{"compound": "a 3-atom W cluster on monolayer WSe2", "system": "lowest form found, unreacted with the surface", "method": "DFT-PBEsol", "remark": "the same calculation in r2SCAN+rVV10 missed its lab check; rests on an intact structure that is metastable against reacting with the surface", "island binding energy per atom with respect to well-separated adatoms (> 0 if bound) [eV]": 2.91, "E_(N−1) + E1 − EN (adsorbed clusters and isolated adatom) [eV]": 4.75}
{"compound": "ZnTe", "space_group": "No. 216", "system": "Se_Te at the (111) CTB, rotational twin, charge state 0", "method": "DFT (r2SCAN)", "remark": "not checked against measurements", "segregation energy at the site closest to the fault plane (negative = bound) [eV]": 0.007, "minimum segregation energy among sites near the fault, negative if attractive [eV]": 0.001, "change in fault energy per 1% of sites, estimated for a dilute random solid solution [mJ/m²]": 0.0}
{"compound": "amorphous HfO2 with 6.7 OH per nm²", "system": "surface Hf atom (bonded to 6 O, and to Cl of the adsorbate; 1.4 Å below the adsorbate-free surface's top heavy atom) beside reacted MoOCl4 (split into Cl3MoO (on O) and Cl (on Hf)), coverage 0.84 per nm²", "method": "PBEsol ΔSCF on r²SCAN+rVV10 geometries", "remark": "its lab check passed, but had no case like this; one small patch, and a learned potential made the glass; its calibration, in a metal, may not carry over; other products may be lower; less sure for a transition metal in a compound", "EB(Hf 4f7/2) (adsorbate-free surface E_vac = 0, calibrated to one experimental line) [eV]": 20.88}
{"compound": "AlAs", "system": "boron at the arsenic position", "method": "DD-RSH-CAM", "300 K emission peak width (FWHM) for capture of a CBM electron by the -1 charge state [eV]": 0.33}
{"compound": "amorphous mixed oxide of indium, gallium and zinc in the atomic proportions 4:2:3", "system": "Zn atom (bonded to 4 O and 1 H; to 4 O without the defect; 1.82 Å from the defect) at interstitial H (charge -1; as H on metal; nearest metals In at 1.8 Å, Zn at 1.8 Å, Ga at 2.8 Å, In at 2.9 Å and Zn at 3.0 Å)", "method": "HSE06 on r²SCAN geometries", "remark": "such values missed their lab check; a learned potential made the glass; usually not the lowest form at this charge", "⁶⁷Zn quadrupolar coupling constant C_Q [MHz]": 20.9}
{"compound": "elementary step SiI3CH3* + * → CH3* + SiI3* on Mo(110)", "method": "optB88-vdW//rev-vdW-DF2", "remark": "the same calculation in rev-vdW-DF2 missed its lab check; it probably has a faster way to split; only an estimate, as no saddle converged; a reactant or product has no intact minimum", "apparent activation barrier, referenced to the gas-phase reactant [eV]": -1.13}
{"compound": "AlN, layered hexagonal, buckling suppressed by constraint, Lu dopant on 33.3% of cation sites", "system": "film constrained in plane to the (0001) net of the wurtzite phase, equibiaxial strain +3%, alloy modeled by one Al32Lu16N48 SQS", "method": "r²SCAN+rVV10", "volume/cation [Å^3]": 22.83, "c/a": 1.329, "average in-plane stress (positive = tensile, negative = compressive) [GPa]": -8.2}
{"compound": "breakup of the free Zr(OH)2⁻ ion into separated Zr(OH) and OH⁻ fragments", "method": "ωB97M-V//ωB97X-D3(BJ)", "remark": "not checked against measurements", "D(0 K) [eV]": 4.27}
{"compound": "amorphous mixed oxide of indium, gallium and zinc in the atomic proportions 10:1:1", "system": "In atom (bonded to 5 O; 2.59 Å from the defect) at interstitial H (charge -1; as a hydroxyl; nearest metals In at 2.6 Å, In at 2.6 Å, In at 2.6 Å, In at 2.7 Å and In at 3.4 Å)", "method": "DFT (r2SCAN)", "remark": "such values missed their lab check, which had only other elements; a learned potential made the glass; it may ionize in a larger cell; metals trap two of the electrons, and in HSE06 such forms are almost never as stable as charge +1", "¹¹⁵In quadrupolar coupling constant C_Q [MHz]": 217, "quadrupolar asymmetry": 0.37}
{"compound": "gas-phase reaction Zn(C2H5)(hfac) → ZnH(hfac) + C2H4", "system": "hfac: hexafluoroacetylacetonate", "method": "ωB97M(2)//PBE0-D3(BJ)", "remark": "the same calculation in ωB97M-V missed its lab check on main-group barriers", "one-step enthalpy of activation, 298 K [kJ/mol]": 196.8}
{"compound": "2H-MoSe2:N (P63/mmc, [N] = 6.7×10²⁰ cm⁻³, 2.08% of Se sites)", "system": "layered bulk, periodic dopants (q = 0), undoped r2SCAN+rVV10 cell, w/o SOC", "method": "r²SCAN on r²SCAN+rVV10 geometries", "remark": "not checked against measurements; its carriers are neither clearly free nor bound", "EC(doped) − EC(undoped) with the host cores aligned [eV]": 0.064, "spectral weight retained by the conduction band edge [%]": 91, "projection of the CBM state onto N [%]": 0.3, "CB edge exchange splitting (minority spin minus majority spin) [eV]": 0.013}
{"compound": "reaction RuCp2(g) + chd(g) → Ru(s) + C6H6(g) + 2 CpH(g)", "system": "chd: 1,3-cyclohexadiene", "method": "ωB97M-V with measured sublimation enthalpies", "remark": "this method missed its lab check", "ΔH_298K for the reaction [eV]": -0.12}
{"compound": "aqueous [Sn(HPO4)(OH)4(H2O)]²⁻", "system": "octahedral, singlet, ligand bound by 1 phosphoryl O, protonated at phosphoryl O; ligand, in any protonation state: phosphate", "method": "ωB97M-V/SMD//B3LYP-D4 with no outer waters", "intrinsic atomic orbital partial charge on tin [e]": 1.93, "sum of IAO partial charges over the atoms of the HPO4 ligand [e]": -1.63, "IAO charge per coordinated OH group (avg.) [e]": -0.59, "IAO-derived charge of the aquo ligand [e]": 0.06, "q_IAO(most positive H) [e]": 0.421}
{"compound": "Si3Ge (P-4m2) with a substitutional Sn concentration of 7.5×10²⁰/cm³ (6.25% of Ge lattice sites)", "system": "ordered alloy, neutral dopants in a periodic supercell, undoped r2SCAN lattice parameters, without SOC", "method": "LAK on r²SCAN geometries", "remark": "not checked against measurements", "free-carrier-to-dopant ratio n_free/N_dop (carriers in host bands)": 0.00}
{"compound": "Al2O3 (amorphous, 7.2 surface OH per nm²)", "system": "C atom (bonded to H, C and N; 1.0 Å above the adsorbate-free surface's top heavy atom) of intact adsorbed imidazole, areal coverage of 0.90 per square nanometer", "method": "PBEsol ΔSCF on r²SCAN+rVV10 geometries", "remark": "not checked against measurements; one small patch, and a learned potential made the glass; the surface is metastable, as it has a lower form", "core-level C 1s binding-energy shift (relative to C bonded to H, C and N in gaseous imidazole, 1.37 and 1.37 Å from its heavy neighbours) [eV]": 0.53}
{"compound": "aqueous speciation reaction [MoF2(OH)2(H2O)2] + HF = [MoF3(OH)(H2O)2] + H2O", "method": "ωB97M-V/SMD//B3LYP-D4 with no outer waters", "remark": "not checked against measurements, and ωB97M-V/SMD's mean absolute error on binding constants is 8.1 log units", "log K value for the reaction at 25 °C": 6.5, "ΔG° of reaction at 25 °C [kJ/mol]": -37.3}
{"compound": "Si0.5Ge0.5(100)-(2×1), with one H on each dimer atom", "system": "etch step (*Si)2(*SiH)GeH + H(g) → (*Si)(*SiH)GeH2 + *Si• (H• breaking the Ge-Si back bond, from the Ge side), at a site where one Ge atom starts bonded to H at 1.54, Si at 2.40, Si at 2.41, Si at 2.44 Å, 1.22 nm² cell", "method": "HSE06-D3(BJ)//r²SCAN+rVV10", "remark": "not checked against measurements; one random arrangement of the alloy", "reaction energy relative to the separated reactants [eV]": -0.82}
{"compound": "gas-phase silyl group transfer between AlCl3 and SiH4 producing Al(SiH3)Cl2 and HCl", "method": "transition-state theory with Eckart tunneling on ωB97M-V//ωB97X-D3(BJ)", "remark": "not checked against measurements", "log10 of the fraction of collisions leading to reaction at 100 °C (high-pressure limit)": -26.5, "log10 of the fraction of collisions leading to reaction at 200 °C (high-pressure limit)": -21.6, "log10 of the fraction of collisions leading to reaction at 300 °C (high-pressure limit)": -18.3, "log10 of the fraction of collisions leading to reaction at 400 °C (high-pressure limit)": -16.0}
{"compound": "NiCp(NO) adsorbed on Ni(111)", "method": "rev-vdW-DF2", "remark": "this method missed its lab check on binding energies", "ΔG_ads (harmonic approximation, 200 °C, 10 Pa) [eV]": -0.87, "ΔG_ads (harmonic approximation, 300 °C, 10 Pa) [eV]": -0.60, "ΔG_ads (harmonic approximation, 400 °C, 10 Pa) [eV]": -0.33}
{"compound": "reaction RhCp(CO)2* → RhCp(CO)* + CO* on Rh(111) precovered with 5.1 H per nm²", "system": "supercell area of 1.57 nm²", "method": "harmonic transition-state theory on optB88-vdW//rev-vdW-DF2", "remark": "the same calculation in rev-vdW-DF2 missed its lab check on clean surfaces' barriers; may be too fast, as any rise to the separated fragments isn't counted", "log10(kf/s⁻¹) at 200 °C": 11.9, "log10(kf/s⁻¹) at 300 °C": 12.0, "log10(kf/s⁻¹) at 400 °C": 12.1, "log10 of the reactive uptake coefficient at 300 °C, excluding site blocking by the layer": 0.0}
{"compound": "amorphous InGaZnO4 generated with a cooling rate of 3 K/ps", "system": "O atom (bonded to 2 In and 1 Zn at 1.88 to 2.09 Å), melt-quench model no. 8, without defects", "method": "DFT (r2SCAN)", "remark": "such values missed their lab check; a learned potential made the glass", "NQCC C_Q for ¹⁷O [MHz]": 5.16, "quadrupolar asymmetry": 0.52}
{"compound": "gaseous Ga(CF3)⁺", "system": "doublet, cation of: (trifluoromethyl)gallium", "method": "ωB97X-D3(BJ)", "ZPE correction [eV]": 0.360, "min. harmonic vib. freq. [cm-1]": 85, "max. harmonic vib. freq. [cm-1]": 1339}
{"compound": "CH3CH2C(O)CHCCHCH adsorbed on Ir(211)", "method": "rev-vdW-DF2", "net QTAIM charge on the adsorbate [e]": -0.62, "work-function difference between the surface with and without the adsorbate, one adsorbate per 1.09 nm² [eV]": -0.87, "highest harmonic wavenumber of the adsorbate [cm-1]": 3028}
{"compound": "gas-phase reaction P(CF3)3 → P(CF3)2 + CF3", "method": "a collision-limit estimate on ωB97M(2)//PBE0-D3(BJ)", "remark": "not checked against measurements", "upper limit of log10 k∞ (k∞ in s⁻¹) at 200 °C": -12.2, "upper limit of log10 k∞ (k∞ in s⁻¹) at 300 °C": -6.5, "upper limit of log10 k∞ (k∞ in s⁻¹) at 400 °C": -2.6}
{"compound": "Ni/Si-terminated NiSi(010) with one Ni atom 5.0 Å below the surface replaced by Sn", "system": "unit cell with b < a < c", "method": "BEEF-vdW on rescaled rev-vdW-DF2 geometries", "remark": "the same calculation in rev-vdW-DF2 missed its lab check on pure metals", "substitution energy (Sn taken from solid α-Sn, Ni returned to ferromagnetic solid Ni) [eV]": 3.94}
{"compound": "bare Si(001)-2×1", "system": "gain peak (mostly the Sb-H stretch of SbH2 bonded to Si; the lower in wavenumber of 2 such) in the infrared difference spectrum (after less before, reacting groups only, field normal to the surface, 20 cm-1 line width) of the step SbH3(g) → SbH2* + H* (at the two atoms of one dimer (bare Si and bare Si)), 2.4 nm² surface cell", "method": "r²SCAN+rVV10", "remark": "the product may have lower forms", "vibrational frequency in the harmonic approximation [cm-1]": 1863}
{"compound": "rupture of the Y–O linkage of Y(OH)2(H2O)–OSi(OH)3 (a molecular model of yttrium silicate) on reaction with H3PO4 in water", "system": "3 additional explicit waters, etchant concentration 1 mol/L, via initial coordination of the entering group to the metal", "method": "ωB97M-V/SMD//B3LYP-D4", "remark": "this method missed its lab check; rough, as its top isn't a saddle; the metal has fewer neighbors than in many solids, so may react far more easily than its film; the metal may hold too few waters; ωB97M-V's barriers on metals are below measured ones; forms with a further bridge, which can be much lower, were left out", "activation free energy at 25 °C (largest rise from the reactants or any earlier minimum, on or off the pathway) [kJ/mol]": 53.9, "per-bond log10 TST rate (rate in s⁻¹) for 1 M etchant at T = 25 °C": 3.4}
{"compound": "Ni2Si", "space_group": "Pnma", "system": "interstitial H, under 1 bar of H2, if no compound forms", "method": "RPBE on rescaled r²SCAN geometries", "remark": "not checked against measurements", "common logarithm of the equilibrium H-to-host atom ratio in solid solution at 100 °C": -17.8, "common logarithm of the equilibrium H-to-host atom ratio in solid solution at 400 °C": -11.4, "common logarithm of the equilibrium H-to-host atom ratio in solid solution at 800 °C": -8.4}
{"compound": "GaN", "system": "silver at the gallium position, N↑ − N↓ equivalent to 2 μB at q = 0 and 1 μB at q = -1", "method": "DD-r²SCAN", "remark": "such values missed their lab check", "ΔE_rel at q = 0, initial geometry q = -1 [eV]": 0.40, "electron–phonon coupling strength (Huang–Rhys factor) in charge state 0, from the geometry of charge state -1": 9.1, "accepting-mode phonon energy ħΩ for charge state 0, along the 0/-1 configuration coordinate [meV]": 34, "ΔE_rel at q = -1, initial geometry q = 0 [eV]": 0.42, "electron–phonon coupling strength (Huang–Rhys factor) in charge state -1, from the geometry of charge state 0": 9.3, "accepting-mode phonon energy ħΩ for charge state -1, along the 0/-1 configuration coordinate [meV]": 36}
{"compound": "Cl substituting for Co at the coincidence interface of Si-terminated CoSi2(111) with Si-terminated 3C-SiC(111)", "system": "solute coverage 1 atom per 1.10 nm², 9:13 coincidence cell, 13.9° rotation, SiC strained 1.5% and 1.5%", "method": "RPBE", "remark": "the same calculation in r2SCAN missed its lab check; an idealized interface, with no sites tried inside the SiC; a lower, rearranged form isn't counted", "Rice-Wang change in work of separation per solute atom, solute on the CoSi2 fracture surface (negative if embrittling) [eV]": -2.93}
{"compound": "gaseous MoHF2", "system": "name: difluorohydridomolybdenum", "method": "ωB97X-D3(BJ)", "Mo-H internuclear distance [Å]": 1.715, "Mo–F distance (center to ligand) [Å]": 1.856, "θ_F-Mo-F [deg]": 127, "bond angle ∠(F–Mo–H) [deg]": 117}
{"compound": "added chlorine atom in amorphous Ta36Si14N50", "system": "in one cell, at the most stable site, with nearby atoms Ta 2.62, Ta 2.82, Si 2.86, N 2.87, N 2.89, N 2.90, Ta 2.95, Ta 2.97, Ta 3.25 Å away, without zero-point energy", "method": "DFT (r2SCAN)", "remark": "not checked against measurements; a most stable site has a host atom moved to another place, and a lower one may have been missed; a learned potential made the glass", "solution energy per atom at the most stable site relative to Cl2 gas [eV]": -0.77}